r2SCAN meta-GGA gives the (10-10) surface of Sc3IrGa2Al3 [P-62m] (17.2 Å film) a workfunction of 3.62 eV. HSE06 hybrid DFT gives zinc-site silver in stannite-type Cu2SiTe4Zn (1 in 4) (remark: doubtful: it includes the strain energy of another functional's geometry) a ΔE_sub of 1.14 eV. DFT (PBEsol) predicts that a (11-20) slab of AuBaGe [P-6m2] (4.4 Å film) has a surface energy γ of 0.77 J m⁻². DFT-LDA predicts that Mo2O8V [P-3m1] has a magnetic moment of 0.08 μB per atom. MS1 gives a neutral rhodium antisite on the aluminum site (site 1 of 3) in Al5CuRh6 [C2/m] (36-atom cell) an electronic density of states near the Fermi level (within about 0.4 eV) of 0.339 states/eV per atom. r2SCAN meta-GGA predicts that a (10-10) slab of AuBiIn [P63mc] (7.8 Å film) has a mean NN distance of 2.792 angstrom, a separation of the film's two opposite outermost atomic planes of 5.771 angstrom and a minimum distance between any two atoms of 2.717 angstrom. DFT (PBEsol) predicts that AlCrHfRu [F-43m] has a magnetic moment of 0.75 μB per atom. HSE06 hybrid DFT predicts that a neutral Br vacancy (next to 1 Hg) in Cs2PtHgBr6 [I4/mmm] (30-atom cell, from the pure elements) (remark: doubtful: it includes the strain energy of another functional's geometry) has a defect formation energy of 1.95 eV. HSE06 hybrid DFT predicts that manganese-site rhenium in GeLaMn2Si [I4mm] (1 in 10) has an electronic density of states near the Fermi level (within about 0.4 eV) of 0.305 states/eV per atom, a DOS spin polarization near EF of -19.33 %, a M_tot per cell of 37.12 μ_B and a largest single-site spin moment (m_max) of 4.251 μ_B. r2SCAN meta-GGA predicts that Bi substituting for Pb (8-fold site) in Th5Pb4 [P63/mcm] (1 in 16) has a cell length a of 9.828 angstrom, a c-axis lattice parameter of 6.654 angstrom, an average distance from the dopant site to its 8 nearest neighbors of 3.259 angstrom and a relative change in volume per atom of 0.035 %. HSE06 hybrid DFT predicts that Au substituting for Hg (7-fold site) in CsHg [P-1] (1 in 16) has an electronic density of states near the Fermi level (within about 0.4 eV) of 0.587 states/eV per atom. HSE06 hybrid DFT predicts that Pt12Ni3Cu [P4/mmm] has an electronic density of states near the Fermi level (within about 0.4 eV) of 0.597 states/eV per atom, a DOS spin polarization near EF of -2.92 % and a largest single-site spin moment (m_max) of 1.419 μ_B.